First-principles data

We ran TASK on lithium tin lead telluride (Li2Sn3PbTe6) [No. 12] and found that its density of electronic states g(E) within roughly 0.4 eV on either side of the Fermi level is 0.348 states/eV per atom.